DFT-PBE gives a thin film exposing the (001) face of WMo2Si6 (~10 Å thick ({100} of the parent tetragonal lattice), outermost Mo replaced by Ta) a DOS within ~0.2 eV of EF of 0.433 states/eV per atom.

WC gives a (010) slab of TiNbSiGe (space group Cm, No. 8) (thickness t = 5.4 Å) a DOS within ~0.2 eV of EF of 0.577 states/eV per atom.

DFT-r2SCAN predicts that the (11-20) surface of NiAl (space group R-3m) (8.2 Å film) has a DOS within ~0.2 eV of EF of 0.525 states/eV per atom.

PBE+D3(BJ) predicts that an isolated sheet of 3R-NbS2 (space group R3m, No. 160) (layer count 5) has a DOS within ~0.2 eV of EF of 0.854 states/eV per atom.